Calculations on tetragonal Cs₂ClBr (space group P4/mmm) with r2SCAN yield a lowest optical phonon frequency at Γ (imaginary shown as negative) of 27.04 cm^-1.
Calculations on orthorhombic Ru-Rh compound RuRh₂ (space group Immm) with HSE12s yield a N(E) within ~0.2 eV of EF of 0.693 states/eV per atom and an average band velocity magnitude at EF of 6.245 10⁵ m/s.
With r²SCAN+D3(BJ), we obtain for Zn3Sb6Se2S (space group Cm) a density ρ of 5.483 g/cm^3, an average nearest-neighbor distance of 2.587 Å, a length of lattice vector a of 6.980 Å, a b lattice parameter of 12.09 Å, a c lattice constant of 8.345 Å and a cell angle beta (conventional cell) of 106.2 deg.
With HSE06, we obtain for tetragonal HfTiN₂O (space group I4mm) a computed band gap of 2.17 eV.
Calculations on monoclinic Ba-Mg-In compound Ba₂MgIn₃ (space group Cm) with HSE06 (remark: without LO-TO splitting) yield a highest-frequency Γ mode without LO–TO splitting of 215 cm^-1.
Calculations on orthorhombic Al₅N₂P₃ (space group Imm2) with PBEsol yield a ΔEf of -0.74 eV atom⁻¹.
With PBEsol, we obtain for monoclinic Ca-Cu-Au-Ga compound Ca₄Cu₃AuGa₂ (space group Cm) (+2% biaxial strain in the (001) plane) a lowest optical phonon frequency at Γ (imaginary shown as negative) of 56.95 cm^-1.
Calculations on hexagonal Mn₂Ge (manganese germanide) (space group P6₃/mmc) (+3% shear strain between [0001] and [11-20]) with PBEsol+DMFT yield a largest lasting magnetic moment of any d shell in the paramagnetic regime of 3.229 μ_B and a largest instantaneous d-electron local moment of 3.454 μ_B.
With HSE06, we obtain for tetragonal CaSc₂Se₄ (calcium scandium selenide) (space group I422) (on the lattice of CaAl2Se4) a computed band gap of 1.99 eV.
With SCAN, we obtain for tetragonal Hf-Pd-Al compound HfPdAl₂ (space group P4/mmm) a computed band gap of 0.00 eV.
Calculations on monoclinic HfSi₂O₆ (space group Cm) with LDA (remark: doubtful: it includes the strain energy of another functional's geometry) yield a ΔEf of -3.19 eV atom⁻¹.
Calculations on cubic PbSe₂ (lead diselenide) (space group Pa3̄) with PET-OMAD-S (machine-learned potential) yield a volume per atom of 30.4 Å³/atom.